When W on Hf's site in HfO2 (Pca21) (net spin 0 μB at charge +2 and 1 μB at charge +1) is calculated with HISS (remark: such values missed their lab check), the relaxation energy (charge +2, from the geometry of charge +1) is 1.05 eV, the Huang Rhys factor (charge +2, from the geometry of charge +1) is 22, the effective phonon energy (charge +2, along the +2/+1 configuration coordinate) is 40 meV, the relaxation energy (charge +1, from the geometry of charge +2) is 1.07 eV, the Huang Rhys factor (charge +1, from the geometry of charge +2) is 23 and the effective phonon energy (charge +1, along the +2/+1 configuration coordinate) is 39 meV.

We ran PBEsol (partly with r²SCAN force constants) + T-matrix and Boltzmann transport on a palladium substitutional on magnesium in cubic magnesium oxide (MgO) (Fm-3m) (1×10^20 uncharged defects per cm³, each with 2 unpaired electrons) (remark: the same calculation in r2SCAN missed its lab check; leaves out scattering by the defect's spin or reorientation) and found that its lattice thermal conductivity at 300 K (free paths limited by boundaries to 20 nm) is 17.3 W/(m K), its lattice thermal conductivity at 300 K (free paths limited by boundaries to 100 nm) is 26.3 W/(m K) and its lattice thermal conductivity at 300 K (free paths limited by boundaries to 1000 nm) is 33.8 W/(m K).

When the aqueous conversion of [Fe(C2HO4)(H2O)4]⁺ (octahedral, quintet, ligand bound by 2 carboxyl O, protonated at carboxyl O) to [Fe(C2HO4)(H2O)5]⁺ (octahedral, quintet, ligand bound by 1 carboxyl O, protonated at carboxyl O) (balanced by liquid water; ligand, in any protonation state: oxalate) is calculated with LC-ωPBE-D3(BJ)/SMD//B3LYP-D4 with no outer waters (remark: not checked against measurements), the standard Gibbs energy change at 25 °C is 18.6 kJ/mol.

When the reaction CoCp(CO)2 → Co(C5H5)(CO)* + CO* (dissociative adsorption) on bare Nb(110) (1.23 nm² cell) is calculated with transition-state theory on RPBE//r²SCAN+rVV10 (remark: r2SCAN+rVV10 missed its lab check on barriers; a higher saddle may lie on the way), the log10 of the rate constant of crossing the barrier in s⁻¹ (from the adsorbed state, 100 °C) is 7.2, the log10 of the rate constant of crossing the barrier in s⁻¹ (from the adsorbed state, 200 °C) is 8.4, the log10 of the rate constant of crossing the barrier in s⁻¹ (from the adsorbed state, 300 °C) is 9.2 and the log10 of the rate constant of crossing the barrier in s⁻¹ (from the adsorbed state, 400 °C) is 9.8.

When a fluorine substitutional on oxygen complexed with a hafnium substitutional on yttrium in cubic yttria (Ia-3) (charge -1, spin 1/2, on the Y site with 6 O at a mean 2.28 Å, about C1 symmetry, nucleus: Hf with 5 O at 2.05 to 2.43 Å, part of the defect, 3.96 Å from the atom with the most spin) is calculated with r²SCAN on HSE06 geometries (remark: hardly checked against measurements for such a metal; the isotropic part lacks core polarization), the isotropic ¹⁷⁷Hf hyperfine coupling a is 0.69 MHz and the axial ¹⁷⁷Hf hyperfine coupling b (A∥ = a + 2b) is 0.20 MHz.

When a Cl atom (in BCl2; bonded to B) of reacted BCl3 (split into BCl2 (on C and Si) and Cl (on Si)) on bare (11-20) face of 4H-SiC (adsorbed at a surface density of 0.93 × 10¹⁴ per cm²) is calculated with r²SCAN on r²SCAN+rVV10 geometries (remark: other products may be lower), the Bader charge of Cl (ground state) is -0.68 e.

We ran HSE06 at r²SCAN's lattice on a nitrogen substitutional on arsenic complexed with an arsenic-site vacancy in zinc-blende gallium arsenide (charge +3, Cs symmetry, local vibrational mode: the 3rd highest of 3) and found that its harmonic wavenumber (64-site cell, one k-point) is 403 cm-1.

We ran r²SCAN on HSE06 geometries on S on O's site in HfZrO4 (Pc) (polar orthorhombic phase, Hf and Zr in alternate (001) planes, charge -1, spin 1/2, on the O site with 1 Hf and 2 Zr at a mean 2.11 Å, about C1 symmetry, nucleus: O with 2 Zr at 2.13 to 2.14 Å and 2 Hf at 2.15 to 2.20 Å, 2.13 Å from the atom with the most spin) (remark: in a test radical the isotropic part was over 25% off the all-electron value) and found that its isotropic ¹⁷O hyperfine coupling a is -2.99 MHz and its axial ¹⁷O hyperfine coupling b (A∥ = a + 2b) is -5.44 MHz.

When an O atom (neighbours Ga at 1.85 Å (which has 4 O), Zn at 1.91 Å (4 O), In at 2.11 Å (5 O)) in amorphous 1:1:4 indium-gallium-zinc oxide (quenched structure 5, no defects) is calculated with r²SCAN ΔSCF (remark: not checked against measurements; a learned potential made the glass), the core-level O 1s binding-energy shift (relative to its element's mean in the defect-free film) is -0.41 eV.

We ran HSE06 on r²SCAN geometries on a Zn atom (neighbours O at 1.94 and 2.01 Å; H at 1.61 Å; nearest metal Ga at 2.76 Å; 1.61 Å from the defect) at an O vacancy with one H 2.2 Å away (charge -1; as H on metal; the missing O was bonded to 1 Ga and 2 Zn; the metals nearest to the vacant site are Zn at 1.6 Å, Ga at 1.7 Å, Zn at 1.7 Å, Zn at 2.7 Å and Zn at 3.3 Å) in glassy InGaZnO4 (remark: such values missed their lab check; a learned potential made the glass; it may ionize in a larger cell; metals trap two of the electrons, and in HSE06 such forms are almost never as stable as charge +1) and found that its quadrupole coupling C_Q of ⁶⁷Zn is 23.4 MHz and its field-gradient asymmetry η is 0.81.

When one Xe atom in a-Si:H (10% H, H12Si108 cell) (at the migration bottleneck of one glass model, centred 1.38 Å from the nearest atom before gas insertion, tightest contact 2.67 Å from guest Xe to host Si) is calculated with r²SCAN+rVV10 (remark: not checked against measurements; a learned potential made the glass; bonds of the glass change; what the saddle joins is unconfirmed; the barrier is only a lower bound for its path; another electronic state may be lower; a lower path may be missing), the barrier to permeation (highest point of the easiest path through the glass, relative to the free gas) is 6.34 eV, the barrier to diffusion (highest point of the easiest path through the glass, relative to the lowest site) is 5.92 eV and the zero-point correction to the barrier to permeation is 0.01 eV.

We ran HSE06-D3(BJ) on r²SCAN+rVV10 geometries on an antiparallel bilayer of MgCl2 on SnS2 sliding from AbC AcB to AbC BaC stacking (sites lettered from the bottom, anions in capitals, strained to a common lattice) (remark: not checked against measurements) and found that its change in the electrostatic potential step (vacuum above minus below) is 13.2 mV and its switchable 2D polarization (half the magnitude of the change in the vertical dipole per area) is 0.058 pC/m.